Calculated properties

Task: estimate the r²SCAN result for Ba2CaZn3Ge4 (space group P-4m2).
Answer: Bader volume averaged over Ba sites 26.9 Å3, Bader volume averaged over Ca sites 14.1 Å3, Bader volume averaged over Zn sites 19.0 Å3 and Bader volume averaged over Ge sites 28.3 Å3

Q: What does r²SCAN give for CuAu-ordered InGaP$_{2}$?
A: The Bader volume averaged over In sites is 20.9 Å3, the Bader volume averaged over Ga sites is 15.3 Å3 and the Bader volume averaged over P sites is 27.7 Å3.

Q: What does r2SCAN+rVV10 give for C$_{5}$H$_{9}$NO (space group P2$_{1}$/c, #14)?
A: The Bader volume averaged over C sites is 8.0 Å3, the Bader volume averaged over H sites is 5.9 Å3, the Bader volume averaged over O sites is 17.2 Å3 and the Bader volume averaged over N sites is 10.8 Å3.

Q: What does r²SCAN give for Nb$_{14}$VPt (space group P4/mmm, #123)?
A: The Bader volume averaged over Nb sites is 17.4 Å3, the Bader volume averaged over V sites is 13.7 Å3 and the Bader volume averaged over Pt sites is 23.2 Å3.